Formula, Space group, Case, Theory, Remark, Theoretical smallest direct gap [eV]
Sc3Al2GaN6, P3m1, -, HSE06 hybrid DFT, -, 3.990
Cs2NaInI4, P2/m, +3% biaxial (001) strain at constant perpendicular cell length, r2SCAN meta-GGA, -, 3.282
NaAgMgSiTe4, I-4, -, DFT-LDA, -, 1.389
CsC2N2Br, R-3m, -, r2SCAN meta-GGA, -, 5.791
B3P2Sb, P3m1, +0.5% biaxial strain in the (0001) plane, PBE0, -, 2.981
Cs2NaInH6, Fm-3m, at p = 4.5 GPa, TPSSh, -, 3.069
CaPdH2, R-3m, -, HSE06 hybrid DFT, -, 1.102
SrAg2SiS3Se, P1, using the BaAg2SiS3Se cell parameters, HSE06 hybrid DFT, doubtful, 2.604